Crystal, Symmetry, Case, Functional, Remark, Result
"AlN (wurtzite), Mg content 16.7% and Si content 16.7% of cation sites", -, "film orientation (0001), -2% biaxial strain, single quasi-random Al32Mg8Si8N48 supercell, lowest unconstrained path located for switching 48 formula units", HSE06 on r²SCAN+rVV10 geometries, not checked against measurements, polarization reversal barrier 87.3 meV per formula unit
monoclinic ZrO2, P21/c, "La on Zr's site next to Ti on Zr's site, in its lowest form at each charge", HSE, the supercell may bias an open shell's anisotropy; not checked against measurements, "(-1/-2) charge transition level above the VBM at -1.5% hydrostatic volume change 4.184 eV; (-1/-2) charge transition level above the VBM at +1.5% hydrostatic volume change 4.098 eV; defect level E(-1/-2) − Ev, (001) biaxial strain of -2% 4.407 eV; defect level E(-1/-2) − Ev, (001) biaxial strain of +2% 3.922 eV; Fermi level above EV at which the stable charge state changes between -1 and -2, at -1% strain under uniaxial stress along [100] 4.184 eV; Fermi level above EV at which the stable charge state changes between -1 and -2, at +1% strain under uniaxial stress along [100] 4.090 eV"
amorphous In-Ga-Zn oxide (In:Ga:Zn = 3:1:1), -, metal atom (of those within 4 Å) whose 1s level changes most at interstitial H (charge +1), LAK ΔSCF on r²SCAN geometries, "not checked against measurements; a learned potential made the glass; without the cell's charged background, about 0.2 eV higher per unit of positive charge; some sites aren't minima in HSE06; some sites include a lasting rearrangement of the glass", "avg. ΔBE(In 3d) (22 In sites, vs. mean In BE of the defect-free film) 0.23 eV; lower end of the range of In 3d binding-energy shifts ΔEb at 22 In sites (zero at the In mean of the film without defects) -0.40 eV; In 3d BE shift vs. the defect-free film's In mean (highest of 22 sites occupied by In) 0.72 eV; average In 3d binding energy shift of the 8 In atoms coordinated by 5 O, with respect to the In average in the defect-free film 0.37 eV; average In 3d binding energy shift of the 13 In atoms coordinated by 6 O, with respect to the In average in the defect-free film 0.13 eV"
TiRu, Pm-3m, "Sc diffusing by the vacancy mechanism, substituting for Ti, as a complex with a vacant Ti site", PBEsol on r²SCAN geometries, the same calculation in r2SCAN missed its lab check; an upper bound, Ea for diffusion at constant cv 2.70 eV